Simulation summary

| Crystal | Symmetry | Case | Functional | Tensile surface stress averaged over directions [N/m] |
|---|---|---|---|---|
| SmMnSi$_2$(010) surface | Cmcm, #63 | Si termination above Sm | DFT-r2SCAN | 1.3 |
| Cr5B3 | I4/mcm | (101) surface, ending in half a plane of B over Cr, B and Cr | DFT-r2SCAN | 2.7 |
| TaNb5C4 | C2/m | (001) surface, ending in half a plane of Nb over Nb and C | DFT-r2SCAN | 0.7 |
| naldrettite (Pd$_2$Sb) | - | (130) surface plane, Pd termination above Sb, Sb, Pd and Pd | DFT-r2SCAN | 0.5 |